First-principles data

formula, symmetry, theory, formation energy per atom [eV per atom]
Co8 N1, Fm3̄m, MACE-MPA-0 (machine-learned potential), 0.1
Bi1 O6 Sc1 Sr2, R3̄, DFT (PBEsol), -2.5